r2SCAN on r2SCAN+rVV10 geometries gives an O atom (in C2H3O2; bonded to C; accepting 2 H bonds from O) of reacted acetic acid (split into C2H3O2 (on Hf) and H (on O)) on (001)-oriented monoclinic HfO$_2$ after surface hydroxylation (7.6 × 10¹⁴ OH/cm² in bridging sites) (adsorbed at an areal density of 0.95/nm²) (remark: other products may be lower) a ground-state Bader charge of O of -1.24 e, a Bader charge on O in the core-hole state, including the charge of the hole of -0.71 e and a ΔN$_{Bader}$ of the adsorbate (core-hole state minus ground state, overestimates charge transfer) of 0.18.

r²SCAN gives the Al$_{Ga}$-Zn$_{Ga}$ associate in IGZO (InGaZnO$_4$) (space group #10) (row-ordered Ga/Zn, charge state -1) an O Bader charge (one atom, 3.3 Å from the defect center) of -1.39 e, an O Bader charge (one atom, 3.4 Å from the defect center) of -1.29 e and a mean Bader charge on 2 Ga atoms at 3.6 Å from the defect centre of 1.93 e.

r²SCAN gives an O atom (bonded to 3 Hf at 2.05 to 2.09 Å; 4.1 Å into the amorphous HfO2 from the electrode's outer plane) in a stack of amorphous HfO$_2$ capacitor with TiN(001) electrodes and 5.2 excess O atoms per nm² (remark: one small model of the interface; the stack has a lower, rebuilt form) a ground-state Bader charge of O of -1.32 e and an electron gain on the core-hole atom in bands within about 1 eV of the Fermi level of 0.00.

r²SCAN predicts that the As$_{Si}$-N$_{O}$ associate in α-quartz silica (charge state 0) has a mean Bader charge on 2 O atoms at 2.2 Å from the defect centre of -1.38 e, an O Bader charge (one atom, 2.3 Å from the defect center) of -1.37 e, a Si Bader charge (one atom, 2.3 Å from the defect center) of 3.19 e, an O Bader charge (one atom, 3.0 Å from the defect center) of -1.62 e, a Si Bader charge (one atom, 3.2 Å from the defect center) of 3.23 e and an O Bader charge (one atom, 3.2 Å from the defect center) of -1.62 e.